DFT results

| Compound | Symmetry | Functional | DOS(E_F) [per eV per atom] |
|---|---|---|---|
| Y4TeS2 | #166 | r2SCAN+rVV10 | 0.33 |
| Ti4PdCu | #65 | r2SCAN meta-GGA | 0.60 |
| Nb4NiB | P4/mcc | r2SCAN meta-GGA | 0.54 |
| Sr2ScGeSe5 | #36 | r2SCAN+rVV10 | 0.056 |
| Hf2MnCo2 | #71 | r2SCAN meta-GGA | 0.67 |
| CmFe2AsN | #63 | r2SCAN meta-GGA | 0.39 |
| Sc4AsPTe2 | #10 | r2SCAN meta-GGA | 0.46 |
| Pd5Pt5Cu2 | #12 | r2SCAN meta-GGA | 1.21 |
| Mo4SiB | P4/mcc | r2SCAN meta-GGA | 0.68 |
| Pt3AgZn6 | #11 | r2SCAN meta-GGA | 0.29 |
| Ba2Al2Ge3 | #12 | r2SCAN meta-GGA | 0.39 |
| Ni3Zn2Ga2 | #166 | r2SCAN meta-GGA | 0.28 |
| CaScNi2P2 | #164 | r2SCAN meta-GGA | 0.27 |
| Ti2Pd9Zn | #123 | r2SCAN meta-GGA | 0.57 |
| NbAuIn2 | #123 | r2SCAN meta-GGA | 0.25 |
| La5Co3 | #2 | r2SCAN meta-GGA | 0.80 |
| Ti4ON3 | #221 | r2SCAN meta-GGA | 0.47 |
| CaLa2Pd4Ga3 | #115 | r2SCAN meta-GGA | 0.64 |
| Rb3Na2AgF9 | #12 | r2SCAN meta-GGA | 0.58 |
| BaCu2S3 | #71 | r2SCAN meta-GGA | 0.49 |
| RuPd3As2 | #72 | r2SCAN meta-GGA | 0.13 |
| YNi2Zn4 | #136 | r2SCAN meta-GGA | 0.40 |
| Sc4Ir3Ag | #123 | r2SCAN meta-GGA | 0.34 |
| BiSnSe | #8 | r2SCAN+rVV10 | 0.016 |